Simulation summary

## Pt$_4$SeS$_3$ in I-42m
r2SCAN+rVV10 results
remark: doubtful
reciprocal of the direction-averaged inverse hole effective mass: 0.472 m_0

## MgIrZn$_2$ in P4/mmm
HSE06 results
heat of formation: -0.26 eV per atom

## AlTaO$_4$ in F-43m
HSE06 results
heat of formation: -2.99 eV per atom

## Sn$_2$PtS$_3$Te$_3$ in P3m1
optB86b-vdW results
mean density of states in a window of roughly ±0.2 eV centred on E$_F$: 0.395 states/eV per atom